Formula & Symmetry & Case & Method & Remark & Result \\
\hline
scandium telluride (Sc2Te3) & P21/m, #11 & - & HSE06 & - & calculated band gap 0.99 eV \\
Hg2ZnSSe2 & Imm2 & - & HISS+SOC & - & calculated band gap 0.95 eV \\
S5 Te2 Zn7 & R3m, #160 & - & r²SCAN & - & lowest zone-centre optic mode frequency (negative when imaginary) 29.35 cm-1; average lattice thermal conductivity at 300 K 9.166 W m-1 K-1; basal-plane (⊥ c) lattice thermal conductivity at T = 300 K 10.41 W m-1 K-1; mean phonon thermal conductivity κ_ph at 300 K, excluding phonon-isotope scattering 9.495 W m-1 K-1 \\
B7P2As3Sb2 & R3m & +3.6% biaxial strain in the (11-20) plane & GGA-PBEsol & - & average in-plane normal stress (+ tensile, − compressive) 10.68 GPa \\
Cl6 Na1 Rb1 Te1 & P312, #149 & fixed RbNaTeBr6 cell & GGA-PBEsol & - & lowest zone-centre optic mode frequency (negative when imaginary) 24.01 cm-1; relative permittivity ε_r (electronic contribution, averaged over directions) 2.606; n_∞ (orientational average) 1.614; birefringence Δn (n_e − n_o) -0.076 \\
Hf-Nb-Zn-In compound Hf4Nb4ZnIn & Cmmm, #65 & - & r²SCAN & - & lattice parameter a 4.800 Å; b 17.01 Å; lattice constant c 4.799 Å; ρ_calc 10.73 g/cm3; average distance from each atom to its closest neighbor 2.908 Å \\
TiNbMoGe & P4mm & - & MS0 & - & V/N 16.0 Å3/atom \\
CsCl-type FeSi & - & +3% biaxial strain in (001), no Poisson relaxation & r²SCAN & doubtful & near-Fermi-level density of states (DOS, window half-width ≈ 0.2 eV) 0.301 states/eV per atom; average Fermi velocity 1.685 10⁵ m/s \\